Formula, System, Method, Remark, Result
parallel-stacked bilayer WS2 in AbA BcB registry, "biaxial strain ε = +4%, site order: bottom to top, uppercase = anion", HSE06 on r2SCAN+rVV10 geometries, not checked against measurements, "VB edge position at Γ relative to E_vac on the upper side -5.543 eV; layer 1 character of the valence-band maximum (bottom layer = 1) 45 %; layer 2 character of the valence-band maximum (bottom layer = 1) 55 %; EC(K) − E_vac,top -4.609 eV; layer-resolved CBM weight (layer 1, numbered bottom to top) 100 %; layer-resolved CBM weight (layer 2, numbered bottom to top) 0.00 %"
a 5-layer stack of WSe2 in AbA BcB CbC BcB CaC stacking, "sites lettered from the bottom, anions in capitals", DFT (LDA), not checked against measurements, valence band maximum with respect to the top-surface vacuum level -5.133 eV; conduction band edge with respect to the vacuum level above the slab -4.183 eV
4-layer stack of BN in Ab Bc Cb Ba stacking, "stacking written from the bottom layer up, anion sites capitalized", optB86b-vdW, not checked against measurements, valence band maximum with respect to the top-surface vacuum level -5.721 eV; conduction band edge with respect to the vacuum level above the slab -1.582 eV